Simulation summary

## a-HfO2 with a surface OH coverage of 6.7 per nm², inhibitor layer of (dimethylamino)dimethyl(octyl)silane (bound by SiMe2(nOct)(NMe2) + H* → SiC10H23* + C2H7N), 1.19 nm² cell
r2SCAN+rVV10 results
remark: this method missed its lab check on layers' densities and losses; one patch of a glass that a learned potential made; sensitive to the site; this layer may not form
saturated surface coverage, with filling stopped when sites run out or the energy gain per further molecule is more than 1.0 eV below that of the first: 2.5 molecules per nm²